Calculated properties

According to DFT-HSE06, oxygen-site carbon complexed with hafnium-site tungsten in baddeleyite-type hafnium(IV) oxide (charge +1, spin 1/2, on the O site with 4 Hf at a mean 2.20 Å, about C1 symmetry, nucleus: O with 1 W at 1.96 Å and 2 Hf at 2.15 to 2.16 Å, 2.62 Å from the atom with the most spin) (remark: this charge is never the stable one) has a ¹⁷O A_iso of -10.4 MHz, an anisotropic part b of the ¹⁷O hyperfine interaction (A∥ = a_iso + 2b) of -5.11 MHz, a ¹⁷O nuclear quadrupole coupling e²Qq/h of -3.18 MHz, a quadrupolar asymmetry parameter η_Q of 0.23, a net unpaired spin inside the atomic Voronoi polyhedron of 0.028 electrons and a net s-electron spin within the atom's projector augmented-wave sphere of 0.001 electrons.

According to DD-PBE0 on HSE06 geometries, aluminum-site hafnium complexed with an aluminum monovacancy in alpha-aluminum(III) oxide (R-3c) (charge +1, spin 3/2, about C1 symmetry, nucleus: O with 4 Al at 1.85 to 2.09 Å, 2.31 Å from the atom with the most spin) (remark: the ground state is unsure) has a ¹⁷O A_iso of -11.4 MHz, an anisotropic part b of the ¹⁷O hyperfine interaction (A∥ = a_iso + 2b) of -7.12 MHz, a ¹⁷O nuclear quadrupole coupling e²Qq/h of 3.28 MHz and a net unpaired spin inside the atomic Voronoi polyhedron of 0.120 electrons.